Task: estimate the r2SCAN+rVV10 result for scandium sesquiselenide [P-3m1, #164].
Answer: average electron effective mass 0.62 m_0

Q: What does r2SCAN+rVV10 give for C6H4CuNO2 [Fdd2]?
A: The average electron effective mass is 2.90 m_0.

Task: estimate the r²SCAN result for BaRuO4Br [C2/m, #12].
Answer: average electron effective mass 26.00 m_0

Q: What does r2SCAN+rVV10 give for Fr2NbBr5Cl [I4mm, #107]?
A: The average electron effective mass is 2.40 m_0.

Q: What does r²SCAN give for CdNbO3F [P2_1/m, #11]?
A: The average electron effective mass is 2.40 m_0.

Q: What does r2SCAN+rVV10 give for CsAcSe2 [R-3m, #166]?
A: The average electron effective mass is 0.52 m_0.

Q: What does r²SCAN give for Ag2VO3F [P2_1/c, #14]?
A: The average electron effective mass is 8.30 m_0.

Task: estimate the r2SCAN+rVV10 result for Nb2PS10 [P21212].
Answer: average electron effective mass 1.90 m_0